With r²SCAN, we obtain for ordered In₀.₂₅Ga₀.₅Al₀.₂₅P (space group #156) a lattice parameter along the a axis of 3.924 angstrom and a c of 12.98 angstrom. Calculations on bismuth-site rhenium (6-fold site) in BiO₂ (dibismuth tetroxide) (space group #2) (site fraction 1/12) with r²SCAN yield a lattice parameter along the a axis of 5.219 angstrom, a lattice parameter b of 5.555 angstrom, a c of 6.839 angstrom, a doped-site bond distance d_avg, averaged over the 6 nearest neighbours of 1.880 angstrom and a change in cell volume per atom of -0.350 %. Calculations on Na2ScSbTe4 (space group P2/m) with r²SCAN yield a lattice parameter along the a axis of 7.544 angstrom, a lattice parameter b of 4.321 angstrom and a c of 7.879 angstrom. Calculations on In substituting for Ge in Cr2CoGe (space group F-43m) (1 in 8) with PBEsol (remark: doubtful) yield a lattice parameter along the a axis of 5.734 angstrom, a doped-site bond distance d_avg, averaged over the 8 nearest neighbours of 2.560 angstrom and a change in cell volume per atom of 2.093 %. Calculations on substitutional carbon (site 4 of 4) in P (elemental phosphorus) (space group #38) (site fraction 1/24) with r2SCAN+D3(BJ) yield a lattice parameter along the a axis of 3.230 angstrom, a lattice parameter b of 9.564 angstrom, a c of 7.767 angstrom, a doped-site bond distance d_avg, averaged over the 3 nearest neighbours of 1.787 angstrom and a change in cell volume per atom of -5.510 %. Calculations on Al₂Te₃ (dialuminum tritelluride) (space group #109) with HSE06 yield a lattice parameter along the a axis of 7.740 angstrom and a c of 11.99 angstrom. Calculations on copper-site nickel in SrAu₂Cu (space group #166) (site fraction 1/8) with r²SCAN yield a lattice parameter along the a axis of 4.443 angstrom, a c of 15.88 angstrom, a doped-site bond distance d_avg, averaged over the 6 nearest neighbours of 2.620 angstrom and a change in cell volume per atom of -0.224 %. With r²SCAN, we obtain for Rh8Pd (space group I4/mmm) a lattice parameter along the a axis of 8.091 angstrom and a c of 3.808 angstrom. Calculations on sulfur-site oxygen (site 4 of 7) in ordered InSe₀.₁₂₅S₀.₈₇₅ (space group #6) (site fraction 1/14) with r²SCAN yield a lattice parameter along the a axis of 4.752 angstrom, a lattice parameter b of 3.950 angstrom, a c of 21.22 angstrom, a doped-site bond distance d_avg, averaged over the 3 nearest neighbours of 2.138 angstrom and a change in cell volume per atom of -1.294 %. Calculations on Y4GeBi2Te (space group P2/m) with r²SCAN yield a lattice parameter along the a axis of 7.577 angstrom, a lattice parameter b of 4.362 angstrom and a c of 7.579 angstrom. With r²SCAN, we obtain for tin-site arsenic in SnGe₂ (space group #141) (site fraction 1/10) a lattice parameter along the a axis of 4.221 angstrom, a c of 17.96 angstrom, a doped-site bond distance d_avg, averaged over the 4 nearest neighbours of 2.535 angstrom and a change in cell volume per atom of -0.544 %. Calculations on Pt3Al2 (space group P63/mmc) with r²SCAN yield a lattice parameter along the a axis of 5.404 angstrom, a c of 13.01 angstrom, a calculated density of 12.90 g/cm^3, a mean nearest-neighbour distance of 2.560 angstrom and a shortest interatomic distance of 2.522 angstrom.